Computed values

compound, system, method, remark, result
Ti diffusion along the coincidence interface of Ir(111) with O-terminated α-quartz SiO2(0001), "matched at 13:4 surface cells, rotated by 13.9°, SiO2 strained by -0.4% and -0.4%", r²SCAN, this method missed its lab check; an idealized interface, energy of the substitutional Ti above the most stable state of Ti there 0.88 eV; energy of the pair of substitutional Ti and a vacancy on Ir sites above the most stable state of Ti there 1.01 eV; energy of the Ti interstitial or interstitialcy above the most stable state of Ti there 0.00 eV
Ti grain boundary diffusion along the Σ9 (221)[1-10] symmetric tilt boundary in fcc Ir, -, r²SCAN, this method missed its lab check, energy of the substitutional Ti above the most stable state of Ti there 0.00 eV; energy of the pair of substitutional Ti and a vacancy on Ir sites above the most stable state of Ti there 1.22 eV; energy of the Ti interstitial or interstitialcy above the most stable state of Ti there 2.83 eV
titanium diffusing along a symmetric Σ3 (112)[1-10] tilt boundary in FCC aluminum, -, r²SCAN, this method missed its lab check, energy of the substitutional Ti above the most stable state of Ti there 0.00 eV; energy of the pair of substitutional Ti and a vacancy on Al sites above the most stable state of Ti there 0.48 eV; energy of the Ti interstitial or interstitialcy above the most stable state of Ti there 0.84 eV